Calculated properties

According to r2SCAN, hexagonal Ga3PtSn2Y3 (#189) (remark: metallic, and in good metals electrons carry most of the heat) has a ratio of bulk to shear moduli (K/G) of 2.78, a longitudinal sound velocity of 3.82 km s⁻¹, a transverse acoustic velocity of 1.88 km s⁻¹, an average acoustic velocity of 2.11 km s⁻¹, a T_Debye of 224 K and a κ_ph,min of 0.53 W/(m K).

According to r²SCAN+U, BaNpTcO6 (P312) has an average volume of barium atoms by Bader partitioning of 26.2 Å^3, an average volume of neptunium atoms by Bader partitioning of 14.5 Å^3, an average volume of technetium atoms by Bader partitioning of 10.7 Å^3 and an average volume of oxygen atoms by Bader partitioning of 16.0 Å^3.